Crystal	Symmetry	System	Theory	Remark	Result
ordered Sb₀.₅As₂.₅Ga₂	R3m, #160	-	DFT (PBEsol)	-	V/N 24.5 Å3/atom
Ir5In	P-62m	-	DFT (PBEsol)	-	second-order elastic constant C33 515.0 GPa; second-order elastic constant C44 105.6 GPa; direction-averaged Drude plasma frequency 3.781 eV; Drude plasma frequency for light polarized in the basal plane 3.533 eV; c-axis unscreened plasma energy 4.235 eV; ρ0λ averaged over transport directions 11.99 10⁻¹⁶ Ω m²
orthorhombic NiGe	Pnma, #62	uniaxial [010] strain of +3%, laterally clamped	r2SCAN meta-GGA	doubtful	E_strain 7.324 meV atom⁻¹
Cu1 Ni1 P1	P4/nmm, #129	-	DFT (PBEsol)	-	bulk modulus B 169 GPa
Ir1 Mg2 Si2	P4/mbm, #127	-	PET-OMAD-S (machine-learned potential)	without LO-TO splitting	top zone-centre optical mode 456 1/cm
Mg1 Pd2 Pt1	P4/mmm, #123	biaxially strained by +2% in the (001) plane	vdW-DF-cx	-	frequency of the lowest Γ-point optical mode (negative values denote imaginary frequencies) 121.5 1/cm
BaMgAg2V2O8	P-3	+0.75% uniaxial strain along [1-100]	DFT (PBEsol)	-	calculated energy band gap 2.74 eV
Cs1 Li1 Mg1 S2	C2/m, #12	-	HISS	doubtful	directional harmonic mean hole mass ⟨1/mh*⟩⁻¹ 1.304 m0
Al3 B2 Sb5	R3m, #160	-	PET-MAD-S 1.6 (machine-learned potential)	-	enthalpy of formation 0.16 eV atom⁻¹
ordered In₀.₇₅Ga₀.₂₅Te₀.₅Se₀.₅	Cm, #8	-	HSE06+D3(BJ)	-	bulk modulus B 29 GPa
Ba1 Mg1 O2	P4/nmm, #129	-	r2SCAN meta-GGA	-	enthalpy of formation -2.89 eV atom⁻¹
Ta1 W2	Fd-3m, #227	lattice fixed to that of TaV₂	DFT-LDA	-	calculated energy band gap 0.00 eV
ordered CdS₀.₆Se₀.₄	I-4m2, #119	-	SevenNet-l3i5 (machine-learned potential)	-	frequency of the lowest Γ-point optical mode (negative values denote imaginary frequencies) 35.84 1/cm
Ag1 Au1 La1 Pt1	R3m, #160	-	PET-MAD-S 1.6 (machine-learned potential)	-	shear modulus (VRH average) 23.28 GPa; Young's modulus E in the Hill approximation 63.76 GPa; second-order elastic constant C11 129.9 GPa; second-order elastic constant C12 79.68 GPa; second-order elastic constant C13 57.24 GPa; second-order elastic constant C33 99.91 GPa
Ir1 Ni1 W6	Pm-3, #200	lattice fixed to that of Nb₆IrNi	OFR2	-	DOS within ~0.2 eV of EF 1.276 states/eV per atom
ordered Mg₀.₂Cd₀.₄Zn₀.₄Se	I-4m2, #119	lattice fixed to that of MgHg₂Zn₂Se₅	HSE06 hybrid DFT	-	average nearest-neighbor distance 2.551 Å; average distance from the Cd site to its 4 nearest neighbors 2.647 Å